Q: What does r2SCAN meta-GGA give for Ca2Pt2Si (Fdd2)?
A: The minimum platinum–silicon bond distance d_min is 2.42 angstrom and the minimum calcium–platinum bond distance d_min is 2.99 angstrom.

Task: estimate the r2SCAN meta-GGA result for La₃Ga₂Al₄ (No. 12).
Answer: minimum gallium–aluminum bond distance d_min 2.52 angstrom and minimum lanthanum–aluminum bond distance d_min 3.36 angstrom